DFT results

1. SnCd3S4 in P4/mmm: LDA DOS near EF (about ±0.4 eV) 0.141 states/eV per atom
2. PbZrCa2O6 in R3: HSE06 enthalpy of formation -2.56 eV/atom